First-principles data

| Compound | Space group | Case | Theory | Result |
|---|---|---|---|---|
| Cs1 Cu1 P1 Se2 Te1 | P2_1/c | temperature: 300, doping: 20 | a constant relaxation time in r2SCAN with spin-orbit coupling | CRTA Seebeck coefficient α at an n-type carrier density of 10²⁰ cm⁻³ and 300 K -166 μV/K; Seebeck coefficient at 300 K and a hole concentration of 10²⁰ cm⁻³ in the constant relaxation time approximation 176 μV/K |
| Ge1 Sn3 | I-42d | temperature: 300, bands: hse06, doping: 20 | Boltzmann transport at a constant relaxation time (r2SCAN's bands fitted to HSE06's, with spin-orbit coupling) | CRTA Seebeck coefficient α at an n-type carrier density of 10²⁰ cm⁻³ and 300 K -70 μV/K; conductivity effective mass at an electron concentration of 10²⁰ cm⁻³ and 300 K 0.12 m_e; Fermi surface complexity factor at 300 K for an electron concentration of 10²⁰ cm⁻³ 9.3; peak thermoelectric power factor (PF) for electrons at 300 K with a constant relaxation time of 10 fs 12.7 μW/(cm K²); best-axis power factor S²σ at optimal electron doping at 300 K for a relaxation time of 10 fs 12.9 μW/(cm K²); peak σS² along the most favorable axis relative to σS² along the least favorable axis at equal n-type doping (300 K) 1.0 |
| Hf4Te3Se5 | Pm | temperature: 300, bands: hse06, doping: 20 | Boltzmann transport at a constant relaxation time (r2SCAN's bands fitted to HSE06's, with spin-orbit coupling) | CRTA Seebeck coefficient α at an n-type carrier density of 10²⁰ cm⁻³ and 300 K -122 μV/K; conductivity effective mass at an electron concentration of 10²⁰ cm⁻³ and 300 K 0.53 m_e; Fermi surface complexity factor at 300 K for an electron concentration of 10²⁰ cm⁻³ 2.5; peak thermoelectric power factor (PF) for electrons at 300 K with a constant relaxation time of 10 fs 13.7 μW/(cm K²); best-axis power factor S²σ at optimal electron doping at 300 K for a relaxation time of 10 fs 34.4 μW/(cm K²); peak σS² along the most favorable axis relative to σS² along the least favorable axis at equal n-type doping (300 K) 55.4 |